First-principles data

Calculations on triclinic Ag2Cu2O5Se in P-1 with r2SCAN+rVV10 yield a ρ of 6.27 g cm⁻³, a decomposition energy (negative if stable) of 53 meV atom⁻¹ and a cohesive energy per atom of 3.78 eV/atom. With r2SCAN meta-GGA, we obtain for ScGa2O2 in P21/c a ρ of 4.75 g cm⁻³, a cohesive energy per atom of 5.26 eV/atom and a total density of states (TDOS) at E_F of 0.077 per eV per atom. With r2SCAN meta-GGA, we obtain for orthorhombic Mg2O4Ru in Imma an E_f of -2.18 eV/atom. With r2SCAN meta-GGA, we obtain for hexagonal BCo4Gd in P6/mmm a ρ of 8.99 g cm⁻³, a decomposition energy (negative if stable) of 44 meV atom⁻¹, a cohesive energy per atom of 5.05 eV/atom and a total density of states (TDOS) at E_F of 0.57 per eV per atom. With r2SCAN+U, we obtain for Al2Ti3O5 in P-1 an E_f of -2.62 eV/atom. With r2SCAN meta-GGA, we obtain for Mg3NbO5 in P1 an E_f of -2.90 eV/atom. Calculations on Cu5NiAl6Se12 in Pmm2 with r2SCAN meta-GGA (remark: the magnetic order is undecided) yield a net spin moment of 0.04 μB per atom. Calculations on VMoN2 in P63/mmc (no spin) with r2SCAN meta-GGA yield a ρ of 7.88 g cm⁻³, a cohesive energy per atom of 5.90 eV/atom and a total density of states (TDOS) at E_F of 0.27 per eV per atom. With the learned potential PET-MAD, at its own relaxed structure and not DFT's, we obtain for BaIr2 in P6/mmm a V_0 (MLIP-relaxed structure) of 25.65 Å³/atom, a formation energy from a machine learning potential at its own optimized geometries of -0.271 eV/atom and an energy relative to competing phases from a machine-learning potential at its own optimized geometries of 93 meV atom⁻¹. Calculations on FeGa4Al in I4/mcm with r2SCAN meta-GGA yield a net spin moment of 0.28 μB per atom. With r2SCAN+rVV10, we obtain for monoclinic Cr4S5Se in C2 an E_f of -0.94 eV/atom. Calculations on orthorhombic FS2V in Cmcm with r2SCAN+rVV10 yield an average volume per atom of 18.0 Å³/atom. With a search for other structures (r2SCAN, from learned potentials' guesses), we obtain for cubic CoMg2 in Fm-3m an energy difference E(lowest other structure found) − E(crystal) of -396 meV atom⁻¹. Calculations on orthorhombic BaCuGaP2 in Cccm with r2SCAN meta-GGA yield a ρ of 5.35 g cm⁻³, a decomposition energy (negative if stable) of 23 meV atom⁻¹, a cohesive energy per atom of 3.84 eV/atom and a total density of states (TDOS) at E_F of 0.03 per eV per atom. Calculations on monoclinic O6Rh2SnZn in C2/m with r2SCAN+rVV10 yield a ρ of 7.09 g cm⁻³, a decomposition energy (negative if stable) of 47 meV atom⁻¹ and a cohesive energy per atom of 4.75 eV/atom. Calculations on the cubic BeMn (210) surface in Pm-3m with r2SCAN meta-GGA yield a work function φ of 4.21 eV. With HSE06 hybrid DFT, we obtain for monoclinic Be23P14Si3 in Pm a theoretical E_g^dir of 0.68 eV. With r2SCAN+U, we obtain for orthorhombic Cu2MoO5 in Cmce a modulus of elasticity in shear of 25 GPa and a Young's modulus (Y) of 63 GPa. Calculations on trigonal MnO7SeW in P-3 with r2SCAN+U+rVV10 (remark: the magnetic order is undecided) yield a net spin moment of 0.30 μB per atom. With r2SCAN+DMFT at 600 K, we obtain for hexagonal NbO6RuSr2 in P-62c a relative DMFT spectral weight of the magnetic ions at the poorer gap edge (taken as 0 for no gap or a gap set by a wide band) of 0.00 %. With r2SCAN meta-GGA, we obtain for the monoclinic CoPd5Si2 (100) surface in P21/m a specific surface energy of 1.68 J m-2. Calculations on cubic TcV in Pm-3m with r2SCAN meta-GGA yield a ρ of 9.10 g cm⁻³, a decomposition energy (negative if stable) of -96 meV atom⁻¹, a cohesive energy per atom of 5.92 eV/atom and a total density of states (TDOS) at E_F of 0.32 per eV per atom. With r2SCAN meta-GGA, we obtain for trigonal InN2TiW in P3m1 an average volume per atom of 12.7 Å³/atom. Calculations on LiGa2VN4 in Pmn21 with r2SCAN meta-GGA yield a net spin moment of 0.00 μB per atom.